DFT results

Zn2BeSSe2 [Imm2], (100) surface plane, 5.7 Å film
functional: sX-LDA
ionisation energy: 6.5 eV

NaO2Cl [C2/c], (100) surface plane, 11.6 Å film
functional: HISS
ionisation energy: 6.9 eV

V2MgCl6 [C2/m], 2D sheet, 1 layer
functional: HSE12
remark: not the ground state
ionisation energy: 6.9 eV

NiBi2F8, Hf substituting for Bi in a sheet, 1 in 6
functional: HISS
remark: not the ground state
ionisation energy: 5.9 eV

PtSnO4 [Cmmm], (100) surface plane, 9.8 Å film
functional: HSEsol
ionisation energy: 8.0 eV

PbSnSSe [R-3m], (10-10) surface, 6.0 Å film
functional: r²SCAN
ionisation energy: 5.0 eV

Bi3Au3Ba [P63/m], (0001) surface plane, 7.2 Å film
functional: PBEsol
ionisation energy: 3.9 eV

IrCdRbCl6 [P312], (11-20) surface plane, 6.5 Å film
functional: HSE06
ionisation energy: 7.2 eV

TeO3 [C2/m], 2D sheet, 2 layers
functional: TASK
ionisation energy: 9.7 eV

InCd2NaS4 [I-42m], (100) surface plane, 15.1 Å film
functional: r²SCAN
ionisation energy: 6.0 eV

SrIn2I4 [C2/m], (001) surface, 16.4 Å film
functional: r2SCAN-L
ionisation energy: 5.6 eV

Hg2SSe [I-42d], (110) surface, 10.6 Å film
functional: PBEsol+D3(BJ)
ionisation energy: 5.4 eV

AuKBr3, (100)-oriented film, about 11 Å thick (on the ordered crystal's own axes)
functional: PBEsol
ionisation energy: 5.4 eV

Cd2OSe [Pnma], (100) surface plane, 12.0 Å film
functional: HSE06
ionisation energy: 5.4 eV

BeCsF3 [P212121], (001) surface plane, 6.5 Å film
functional: HSE06
ionisation energy: 8.6 eV

PdSnSe4 [P2/m], sheet, 1 layer
functional: HSE06+D3(BJ)
ionisation energy: 6.2 eV